r2SCAN predicts that Cs₂K₂Au₂O (C2/m) has a mean Bader atomic volume of cesium of 37.7 Å3, a mean Bader atomic volume of potassium of 23.6 Å3, a mean Bader atomic volume of gold of 52.0 Å3 and a mean Bader atomic volume of oxygen of 20.4 Å3. r2SCAN+rVV10 gives Rb2MgZnBi2 (Ibam) an average volume per atom of 33.6 Å^3/atom. r2SCAN+U predicts that LaCoAsO₆ (C2) has a K/G of 2.52, a longitudinal speed of sound of 6.68 km s⁻¹, a sound velocity vT (shear mode) of 3.40 km s⁻¹, an average acoustic velocity of 3.81 km s⁻¹, a Debye temp. of 495 K and an amorphous limit of the lattice thermal conductivity of 1.4 W/(m·K). r2SCAN predicts that La₅Sn₃I (P6₃/mcm) has a spectral position of the reflectivity minimum of 690 nm and a reflectance at the dip of 43 %. r2SCAN+U predicts that GdCrIrO₆ (P-31c) has a Gd magnetic moment of 6.85 μ_B, a Cr magnetic moment of 2.22 μ_B, an Ir magnetic moment of -1.02 μ_B and an O magnetic moment of -0.19 μ_B. r2SCAN predicts that Ho2CoGa8 (P4/mmm) has an elastic tensor component C11 of 171 GPa, an elastic tensor component C12 of 44.9 GPa, an elastic tensor component C13 of 48.3 GPa, an elastic tensor component C33 of 168 GPa, an elastic tensor component C44 of 49.2 GPa and an elastic tensor component C66 of 48.6 GPa. r2SCAN predicts that HfPt₉Zn₂ (P4/mmm) has an ε1 at 633 nm of 12 and an imaginary part of the relative permittivity at 633 nm of 27. r2SCAN+rVV10 predicts that Ra2HfSe2S2 (I4/mmm) has an EFG Vzz (Se) of 2.59 ×10²¹ V/m², a ηQ(Se) of 0.00, an EFG Vzz (S) of 1.67 ×10²¹ V/m², a ηQ(S) of 0.43, an absolute value of the nuclear quadrupole coupling constant of sulfur of 2.81 MHz and a highest zero-field quadrupole resonance frequency of the S nuclei of 1.44 MHz. r2SCAN gives BaPtSn₂Ge (I4mm) an optical absorption per unit volume of a small spherical particle in water between 400 and 700 nm of 14 μm²/μm³ and an optical absorption per unit volume of a small spherical particle in water between 700 and 1350 nm of 5.6 μm²/μm³. r2SCAN gives HfCrAs₂ (P-3m1) an ε2^inter(3 eV) of 12 and an ε2^inter(5 eV) of 9.4. r2SCAN gives CuMg(SeO₃)₂ (C2/m) a minimum selenium–oxygen bond distance d_min of 1.63 angstrom, a minimum copper–oxygen bond distance d_min of 1.94 angstrom and a minimum magnesium–oxygen bond distance d_min of 2.03 angstrom. r2SCAN+rVV10 gives YMnInS₃ (Pnma) an average volume per atom of 24.6 Å^3/atom.